First-principles data

Compound  Case  Functional  Remark  log10(equilibrium coverage) of the molecularly adsorbed species at 250 °C, as a fraction of sites and with reactions neglected
bare (100) face of TiN  bis(ethylcyclopentadienyl)ruthenium adsorbed on a full inhibitor layer of CF3COOH (bound by CF3COOH → C2O2F3* + ½ H2; 5.6 per nm²), less one molecule per cell,, lateral cell area 1.78 nm², under 10 Pa of gas  transition-state theory on optB88-vdW//r2SCAN+rVV10  not checked against measurements; with estimated vibrations  -6.6
methylated amorphous SiO2 with 2.8 Si-CH3/nm² and 1.4 OH/nm² (model of SiOCH)  tricarbonyl(2,3-dimethylbutadiene)ruthenium adsorbed on a full inhibitor layer of bis(dimethylamino)dimethylsilane (bound by SiMe2(NMe2)2 + H* → SiC4H12N* + C2H7N; 0.7 per nm²), lateral cell area 1.45 nm², under 10 Pa of gas  transition-state theory on rev-vdW-DF2//r2SCAN+rVV10  not checked against measurements; one patch of a glass that a learned potential made; the slab may have a lower form; with estimated vibrations  -10.2